First-principles data

Formula & System & Theory & Remark & Result \\
\hline
the reaction HfCp2Cl2* + H* → HfCpCl2* + CpH* on Hf/N-terminated HfN(100) & - & rev-vdW-DF2 & this method puts whole depositions too far uphill & surface reaction energy ΔE, each adsorbate in its own cell -0.90 eV \\
non-crystalline MgSiO3 & reaction Si-O + HCl → Si-Cl + H-O of one molecule with one Si-O bond, at one 1.57 Å bond chosen for a low-energy saddle point, where the Si under attack has 4 O neighbours and the leaving O has 1 Si and 1 Mg, its other bond lying at 117° to this one & rev-vdW-DF2 on r2SCAN+rVV10 geometries & the same calculation in r2SCAN+rVV10 missed its lab check on reaction energies; a learned potential made the glass; other bonds change too; the search is unsure in glasses with a metal; the molecule splits at another bond first; the attacked bond doesn't fully break & energy of reaction from the separated gas molecule and glass, negative when energetically favored 1.22 eV \\
AlH2–aminoalkoxide bond scission, AlH2(dmap)* → AlH2* + dmap*, on the aluminum-terminated NiAl(100) surface & dmap: 1-dimethylamino-2-propoxide & rev-vdW-DF2 & this method puts whole depositions too far uphill & surface reaction energy ΔE, each adsorbate in its own cell 0.36 eV \\
the reaction Zr(CH3C(CH2)CH3)Cl3* → ZrCl3* + CH3C(CH2)CH3* on Al-terminated D023-ZrAl3(110) & - & r2SCAN+rVV10//rev-vdW-DF2 & this method puts whole depositions too far uphill & surface reaction energy ΔE, each adsorbate in its own cell 0.62 eV \\
O–P bond cleavage in adsorbed PO on Rh(100), leaving O* and P* & - & r2SCAN+rVV10//rev-vdW-DF2 & not checked against measurements & surface reaction energy ΔE, each adsorbate in its own cell -0.08 eV \\
the reaction Ir(cyclo[CH2CH2CHCHCH2CHCHCH])* → Ir* + cyclo[CH2CH2CHCHCH2CHCHCH]* on Ir(100) & - & r2SCAN+rVV10//rev-vdW-DF2 & this method puts whole depositions too far uphill & surface reaction energy ΔE, each adsorbate in its own cell -0.24 eV \\
dissociation of adsorbed AlCl2I into AlCl2* and I* on Al-terminated Ni2Al3(10-11) & - & optB88-vdW//rev-vdW-DF2 & this method puts whole depositions too far uphill & surface reaction energy ΔE, each adsorbate in its own cell -0.01 eV \\
Br-transfer step from adsorbed BBr3 to the Mo(111) surface, BBr3* → BBr2* + Br* & - & r2SCAN+rVV10//rev-vdW-DF2 & not checked against measurements & surface reaction energy ΔE, each adsorbate in its own cell -0.82 eV \\
elementary step H2(ads) + I(ads) → HI(ads) + H(ads) on Mo/Si-terminated tetragonal MoSi2(110) & - & optB88-vdW//rev-vdW-DF2 & not checked against measurements & surface reaction energy ΔE, each adsorbate in its own cell 1.34 eV \\
surface reaction CH3CHCH2* → CH3CCH2* + H* over θ-CuAl2(101) (Al/Cu termination) & - & rev-vdW-DF2 & not checked against measurements & surface reaction energy ΔE, each adsorbate in its own cell -0.13 eV \\
Si(111), with one Br on each top Si atom & etch step (*Si)3SiBr + HF(g) → (*Si)2SiBrF + *SiH (HF breaking the Si-Si back bond), 1.15 nm² cell & r2SCAN+rVV10 & not checked against measurements; other bonds change too; the product probably lies well above its usual form & E(product) − E(separated reactants) 0.83 eV \\
cleavage of AlCl3I* into AlCl3* and I* on Al/Cu-terminated η2-CuAl(001) (setting with b shortest and a longest) & - & rev-vdW-DF2 & this method puts whole depositions too far uphill & surface reaction energy ΔE, each adsorbate in its own cell -0.35 eV \\